Simulation summary

Formula & Symmetry & Case & Method & Remark & Surface energy [J/m²] \\
\hline
CaZn2As2 & P-3m1 & (0001) surface & r2SCAN meta-GGA & - & 0.5 \\
monoclinic Cr$_{5}$Se$_{6}$S$_{2}$(11-1) surface & C2/m, #12 & - & r2SCAN meta-GGA & - & 0.5 \\
Fe3Pd4 & C2/m & (31-1) surface & r2SCAN meta-GGA & - & 1.6 \\
Sr4Nb2O9 & P63/m & (0001) surface & r2SCAN meta-GGA & may be polar & 1.5 \\
CaGa2S4 & P21/c & (110) surface & r2SCAN meta-GGA & - & 0.6 \\
orthorhombic Co$_{4}$MnTh(221) surface & Cmmm, #65 & - & r2SCAN meta-GGA & - & 2.0 \\
tetragonal RhMnGe$_{4}$(102) surface & I4/mcm, #140 & - & r2SCAN meta-GGA & - & 0.8 \\
orthorhombic ZnSiN$_{2}$(110) surface & - & - & r²SCAN+rVV10 & - & 2.3 \\